DFT results

| Crystal | Case | Theory | Remark | Result |
|---|---|---|---|---|
| interstitial H in amorphous In-Ga oxide (In:Ga = 1:5) | 180-atom sample no. 7 | HISS + transition-state theory with r2SCAN prefactors | a learned potential made the glass; the activation energy is too high, to judge by measurements | log10 D (cm²/s) at 100 °C, E$_F$ at the CBM, with trapping in charge state -1 -21.3; log10 D (cm²/s) at 200 °C, E$_F$ at the CBM, with trapping in charge state -1 -16.9; log10 D (cm²/s) at 300 °C, E$_F$ at the CBM, with trapping in charge state -1 -14.1; log10 D (cm²/s) at 400 °C, E$_F$ at the CBM, with trapping in charge state -1 -12.1 |
| low-density amorphous InGaZnO$_4$ (5.53 g/cm³) with an O vacancy | 168-atom model no. 6 | HISS + transition-state theory with r2SCAN prefactors | a learned potential made the glass; not checked against measurements | log10 D (cm²/s) at 100 °C, E$_F$ at the CBM, with trapping in charge state 0 -31.5; log10 D (cm²/s) at 200 °C, E$_F$ at the CBM, with trapping in charge state 0 -24.6; log10 D (cm²/s) at 300 °C, E$_F$ at the CBM, with trapping in charge state 0 -20.1; log10 D (cm²/s) at 400 °C, E$_F$ at the CBM, with trapping in charge state 0 -16.9 |